DFT results

At the HSE06 on r2SCAN geometries level, an In atom (bonded to 6 O; 2.87 Å from the defect) at interstitial H (charge +1; as a hydroxyl; nearest metals Ga at 2.3 Å, Ga at 2.4 Å, Ga at 2.7 Å, Ga at 2.8 Å and In at 2.9 Å) in amorphous InGaO_x (In/Ga = 1/1) (remark: such values missed their lab check, which had only other elements; a learned potential made the glass) shows a ¹¹⁵In quadrupolar coupling constant C_Q of 161 MHz. According to HSE06 on r2SCAN geometries, an In atom (bonded to 6 O; 2.49 Å from the defect) at an O vacancy (charge +2; the missing O was bonded to 2 In and 1 Ga; nearest metals Ga at 1.8 Å, In at 2.0 Å, In at 2.5 Å, In at 3.4 Å and Zn at 3.5 Å) in a-In–Ga–Zn–O with cation ratio In:Ga:Zn = 3:1:1 (remark: such values missed their lab check, which had only other elements; a learned potential made the glass; includes a lasting rearrangement of the glass) has a ¹¹⁵In quadrupolar coupling constant C_Q of 182 MHz. According to DFT (r2SCAN), an In atom (with a share of the trapped electrons; neighbours O at 2.17, 2.17, 2.25 and 2.33 Å; nearest metal In at 2.91 Å; 2.66 Å from the defect) at an O vacancy holding one H (charge -1; as H on metal; the missing O was bonded to 3 In and 1 Ga; nearest metals In at 1.9 Å, In at 2.0 Å, Ga at 2.1 Å, In at 2.7 Å and Ga at 3.7 Å) in amorphous In-Ga oxide (In:Ga = 3:1) (remark: such values missed their lab check, which had only other elements; a learned potential made the glass; it may ionize in a larger cell; metals trap two of the electrons, and in HSE06 such forms are almost never as stable as charge +1) has a ¹¹⁵In quadrupolar coupling constant C_Q of -186 MHz and an electric field gradient asymmetry parameter of 0.22. According to LAK on r2SCAN geometries, an In atom (neighbours O at 2.08, 2.09, 2.17, 2.26, 2.28 and 2.28 Å; nearest metal Zn at 3.01 Å; 2.67 Å from the defect) at interstitial H (charge +1; as a hydroxyl; nearest metals Zn at 2.4 Å, Zn at 2.5 Å, In at 2.6 Å, In at 2.7 Å and In at 2.7 Å) in amorphous InZnO_x (In/Zn = 1/3) (remark: such values missed their lab check, which had only other elements; a learned potential made the glass) has a ¹¹⁵In quadrupolar coupling constant C_Q of -227 MHz and an electric field gradient asymmetry parameter of 0.31. According to HSE06 on r2SCAN geometries, an In atom (bonded to 6 O; 3.82 Å from the defect) at an O vacancy (charge +2; the missing O was bonded to 2 Ga and 1 Zn; nearest metals Zn at 2.1 Å, Ga at 2.4 Å, Zn at 2.9 Å, Ga at 2.9 Å and In at 3.1 Å) in InGaZnO4 in the amorphous phase (remark: such values missed their lab check, which had only other elements; a learned potential made the glass) has a ¹¹⁵In quadrupolar coupling constant C_Q of -161 MHz. According to DFT (r2SCAN), an In atom (bonded to 6 O; 3.88 Å from the defect) at interstitial H (charge +1; as a hydroxyl; nearest metals In at 2.4 Å, In at 2.4 Å, In at 2.5 Å, In at 2.7 Å and In at 3.5 Å) in In2O3 in the amorphous phase (remark: such values missed their lab check, which had only other elements; a learned potential made the glass; the structure isn't a minimum in HSE06; the sign means little, as η is near 1) has a ¹¹⁵In quadrupolar coupling constant C_Q of -150 MHz and an electric field gradient asymmetry parameter of 0.99. At the LAK on r2SCAN geometries level, an In atom (bonded to 5 O at 2.05 to 2.27 Å) in a-In–Ga–Zn–O with cation ratio In:Ga:Zn = 3:2:1 (quenched sample no. 4, free of defects) (remark: such values missed their lab check, which had only other elements; a learned potential made the glass) shows a ¹¹⁵In quadrupolar coupling constant C_Q of 149 MHz. According to DFT (r2SCAN), an In atom (bonded to 6 O; 2.88 Å from the defect) at interstitial H (charge +1; as a hydroxyl; nearest metals Zn at 2.4 Å, Zn at 2.4 Å, Zn at 2.5 Å, Zn at 2.8 Å and Zn at 2.8 Å) in amorphous InZnO_x (In/Zn = 1/5) (remark: such values missed their lab check, which had only other elements; a learned potential made the glass) has a ¹¹⁵In quadrupolar coupling constant C_Q of -147 MHz and an electric field gradient asymmetry parameter of 0.34. According to r2SCAN with semicore states, an In atom (bonded to 6 O at 2.08 to 2.41 Å) in a-In–Ga–Zn–O with cation ratio In:Ga:Zn = 2:1:3 (quenched sample no. 3, free of defects) (remark: such values missed their lab check, which had only other elements; a learned potential made the glass) has a ¹¹⁵In quadrupolar coupling constant C_Q of 207 MHz. According to LAK on r2SCAN geometries, an In atom (bonded to 6 O; to 5 O without the defect; 2.76 Å from the defect) at interstitial H (charge -1; as a hydroxyl; nearest metals In at 2.6 Å, In at 2.8 Å, In at 2.8 Å, In at 2.8 Å and Ga at 2.8 Å) in amorphous InGaO_x (In/Ga = 2/1) (remark: such values missed their lab check, which had only other elements; a learned potential made the glass; metals trap two of the electrons, and in HSE06 such forms are almost never as stable as charge +1; includes a lasting rearrangement of the glass) has a ¹¹⁵In quadrupolar coupling constant C_Q of 118 MHz. According to HSE06 on r2SCAN geometries, an In atom (bonded to 6 O; 3.24 Å from the defect) at an O vacancy with one H 3.3 Å away (charge -1; as H on metal; the missing O was bonded to 2 In and 2 Zn; the metals nearest to the vacant site are In at 1.6 Å, Zn at 1.8 Å, Zn at 2.0 Å, Zn at 2.3 Å and Zn at 3.6 Å) in a-In–Ga–Zn–O with cation ratio In:Ga:Zn = 5:1:6 (remark: such values missed their lab check, which had only other elements; a learned potential made the glass; it may ionize in a larger cell; metals trap two of the electrons, and in HSE06 such forms are almost never as stable as charge +1) has a ¹¹⁵In quadrupolar coupling constant C_Q of -136 MHz. According to DFT (r2SCAN), an In atom (bonded to 5 O; 3.54 Å from the defect) at an O vacancy (charge +2; the missing O was bonded to 2 In and 1 Zn; nearest metals Zn at 1.9 Å, In at 2.2 Å, In at 2.3 Å, In at 3.2 Å and In at 3.5 Å) in a-In–Ga–Zn–O with cation ratio In:Ga:Zn = 10:1:1 (remark: such values missed their lab check, which had only other elements; a learned potential made the glass) has a ¹¹⁵In quadrupolar coupling constant C_Q of -172 MHz and an electric field gradient asymmetry parameter of 0.26. At the LAK on r2SCAN geometries level, an In atom (bonded to 6 O; 3.62 Å from the defect) at an O vacancy (charge +2; the missing O was bonded to 3 In; nearest metals In at 2.3 Å, In at 2.4 Å, In at 2.8 Å, In at 3.6 Å and In at 3.6 Å) in amorphous In-Ga-Zn oxide (In:Ga:Zn = 4:1:1) (remark: such values missed their lab check, which had only other elements; a learned potential made the glass; includes a lasting rearrangement of the glass) shows a ¹¹⁵In quadrupolar coupling constant C_Q of 265 MHz. At the r2SCAN with semicore states level, an In atom (bonded to 6 O at 2.11 to 2.37 Å) in a-In–Ga–Zn–O with cation ratio In:Ga:Zn = 1:3:6 (quenched sample no. 6, free of defects) (remark: such values missed their lab check, which had only other elements; a learned potential made the glass) shows a ¹¹⁵In quadrupolar coupling constant C_Q of 190 MHz. According to DFT (r2SCAN), an In atom (with a share of the trapped electrons; neighbours O at 2.15, 2.28, 2.28 and 2.30 Å; nearest metal In at 2.96 Å; 5.11 Å from the defect) at interstitial H (charge -1; as a hydroxyl; nearest metals Zn at 2.6 Å, Zn at 2.6 Å, In at 2.7 Å, In at 2.7 Å and Zn at 3.0 Å) in amorphous InZnO_x (In/Zn = 1/1) (remark: such values missed their lab check, which had only other elements; a learned potential made the glass; it may ionize in a larger cell; metals trap two of the electrons, and in HSE06 such forms are almost never as stable as charge +1; includes a lasting rearrangement of the glass; the sign means little, as η is near 1) has a ¹¹⁵In quadrupolar coupling constant C_Q of -197 MHz and an electric field gradient asymmetry parameter of 0.93. According to DFT (r2SCAN), an In atom (bonded to 5 O; 2.97 Å from the defect) at an O vacancy holding one H (charge -1; as H on metal; the missing O was bonded to 3 In; nearest metals In at 1.7 Å, In at 2.3 Å, In at 2.5 Å, In at 3.0 Å and In at 3.0 Å) in amorphous In-Zn oxide (In:Zn = 2:1) (remark: such values missed their lab check, which had only other elements; a learned potential made the glass; the structure isn't a minimum in HSE06; it may ionize in a larger cell; metals trap two of the electrons, and in HSE06 such forms are almost never as stable as charge +1) has a ¹¹⁵In quadrupolar coupling constant C_Q of 127 MHz and an electric field gradient asymmetry parameter of 0.62. According to r2SCAN with semicore states, an In atom (bonded to 6 O at 2.14 to 2.42 Å) in amorphous In-Ga oxide (In:Ga = 1:2) (defect-free, quenched sample 8) (remark: such values missed their lab check, which had only other elements; a learned potential made the glass; the sign means little, as η is near 1) has a ¹¹⁵In quadrupolar coupling constant C_Q of -180 MHz. At the DFT (r2SCAN) level, an In atom (bonded to 6 O; 3.92 Å from the defect) at an O vacancy holding one H (charge -1; as H on metal; the missing O was bonded to 1 In, 1 Ga and 2 Zn; nearest metals Zn at 1.8 Å, Zn at 1.9 Å, Ga at 2.1 Å, In at 2.4 Å and In at 3.4 Å) in a-In–Ga–Zn–O with cation ratio In:Ga:Zn = 2:3:1 (remark: such values missed their lab check, which had only other elements; a learned potential made the glass; metals trap two of the electrons, and in HSE06 such forms are almost never as stable as charge +1; the sign means little, as η is near 1) shows a ¹¹⁵In quadrupolar coupling constant C_Q of -286 MHz and an electric field gradient asymmetry parameter of 0.90. At the HSE06 on r2SCAN geometries level, an In atom (bonded to 5 O; 3.91 Å from the defect) at an O vacancy holding one H (charge -1; as H on metal; the missing O was bonded to 3 In; nearest metals In at 1.7 Å, In at 1.9 Å, In at 2.3 Å, Zn at 3.0 Å and In at 3.8 Å) in amorphous InZnO_x (In/Zn = 5/1) (remark: such values missed their lab check, which had only other elements; a learned potential made the glass; it may ionize in a larger cell; metals trap two of the electrons, and in HSE06 such forms are almost never as stable as charge +1) shows a ¹¹⁵In quadrupolar coupling constant C_Q of 184 MHz. According to HSE06 on r2SCAN geometries, an In atom (bonded to 6 O; 3.75 Å from the defect) at an O vacancy (charge +2; the missing O was bonded to 2 In and 1 Ga; nearest metals Ga at 2.0 Å, In at 2.2 Å, In at 2.5 Å, Ga at 3.3 Å and Zn at 3.6 Å) in amorphous In-Ga-Zn oxide (In:Ga:Zn = 2:1:2) (remark: such values missed their lab check, which had only other elements; a learned potential made the glass; includes a lasting rearrangement of the glass) has a ¹¹⁵In quadrupolar coupling constant C_Q of 97 MHz. According to r2SCAN with semicore states, an In atom (bonded to 5 O at 2.01 to 2.46 Å) in amorphous In-Ga-Zn oxide (In:Ga:Zn = 1:4:1) (defect-free, quenched sample 5) (remark: such values missed their lab check, which had only other elements; a learned potential made the glass) has a ¹¹⁵In quadrupolar coupling constant C_Q of 412 MHz. According to HSE06 on r2SCAN geometries, an In atom (with a share of the trapped electrons; neighbours O at 2.11, 2.34, 2.43 and 2.64 Å; nearest metal In at 2.97 Å; 1.62 Å from the defect) at an O vacancy holding one H (charge -1; as H on metal; the missing O was bonded to 3 In and 1 Zn; nearest metals In at 1.6 Å, In at 2.0 Å, Zn at 2.1 Å, In at 2.7 Å and In at 3.4 Å) in a-In–Ga–Zn–O with cation ratio In:Ga:Zn = 5:1:3 (remark: such values missed their lab check, which had only other elements; a learned potential made the glass; it may ionize in a larger cell; metals trap two of the electrons, and in HSE06 such forms are almost never as stable as charge +1) has a ¹¹⁵In quadrupolar coupling constant C_Q of -372 MHz and an electric field gradient asymmetry parameter of 0.49. At the HSE06 on r2SCAN geometries level, an In atom (bonded to 5 O; 3.81 Å from the defect) at an O vacancy (charge 0; the missing O was bonded to 2 In and 2 Ga; nearest metals Ga at 1.0 Å, Ga at 2.2 Å, In at 2.2 Å, In at 2.8 Å and Ga at 3.2 Å) in amorphous InGaO_x (In/Ga = 1/5) (remark: such values missed their lab check, which had only other elements; a learned potential made the glass) shows a ¹¹⁵In quadrupolar coupling constant C_Q of 168 MHz. At the DFT (r2SCAN) level, an In atom (bonded to 6 O; 3.38 Å from the defect) at an O vacancy (charge +2; the missing O was bonded to 1 In, 1 Ga and 1 Zn; nearest metals Ga at 1.9 Å, Zn at 2.1 Å, In at 3.0 Å, In at 3.1 Å and In at 3.4 Å) in amorphous In-Ga-Zn oxide (In:Ga:Zn = 1:2:1) (remark: such values missed their lab check, which had only other elements; a learned potential made the glass; the structure isn't a minimum in HSE06; includes a lasting rearrangement of the glass) shows a ¹¹⁵In quadrupolar coupling constant C_Q of 258 MHz and an electric field gradient asymmetry parameter of 0.07.